Simulation summary

## ZnFeZr₂ (P4/mmm)
GGA-PBEsol results
mass density: 7.559 g/cc
average nearest-neighbor distance ⟨d_NN⟩: 2.760 angstrom
unit-cell parameter a: 3.205 angstrom
length of lattice vector c: 6.493 angstrom
⟨d_NN⟩ (Zr site, 13-fold coordination): 2.937 angstrom

## InScLuMg (F-43m), constrained to the MgLaScIn lattice
HSE results
DOS within ~0.2 eV of E_F: 0.675 states/eV per atom
mean Fermi speed: 3.897 10⁵ m/s

## RuCuP (F-43m), on the lattice of RuPdP
MS0 results
DOS within ~0.2 eV of E_F: 0.515 states/eV per atom
mean Fermi speed: 6.018 10⁵ m/s

## Ni₄Ru₂PtIrSi₄ (I4mm)
rev-vdW-DF2 results
V/N: 12 A^3/atom